DFT results

* AuPS₂ (space group #8): PET-MAD-S 1.6+D3(BJ) (machine-learned potential) Hill shear modulus 18.08 GPa, polycrystalline Young's modulus (Hill) 46.22 GPa, Poisson's ratio (Hill) 0.278
* ZrTiW₄Mo₆ (space group #12): hybrid DFT (HSE06) V/N 16 Å3/atom
* BaHfP₂O₈ (space group #164), -1.5% (0001) biaxial strain: DFT (r2SCAN) static k value 11
* SrPbSe₂ (space group #166): mBJ calculated smallest direct gap 2.261 eV
* Al₃NAs₂ (space group #119), uniaxially strained by +1.5% along [110]: DFT (r2SCAN) lattice parameter along the a axis 3.750 Å, lattice constant c 15.19 Å, volumetric mass density 3.806 g cm⁻³, mean nearest-neighbour distance 2.219 Å, d_min(Al–first shell) 2.045 Å, distance from aluminum to the furthest atom in its first coordination sphere 2.393 Å
* In₂BiSe (space group #166): DFT (LDA) elastic Debye temperature θD 176.8 K
* LiYS₂ (space group #123): DFT (r2SCAN) heat of formation -2.1 eV/atom
* CdHg₃SeTe₃ (space group #38): DFT (r2SCAN) calculated VBM–CBM gap 0.0 eV